First-principles data

According to r2SCAN meta-GGA, a two-dimensional structure of iron(II) iodide has a mean distance to the nearest neighbour of 2.828 Å, a height between the outermost atoms of 3.215 Å, a lattice constant a of 4.031 Å and a mean distance from the I site to its 3 nearest neighbours of 2.828 Å.
At the DFT (PBE) level, the iron cobalt boride FeCoB₂ (P2₁/m, no. 11) (biaxially strained by -0.8% in the (001) plane) shows a magnetic moment of 0.3 μB per atom.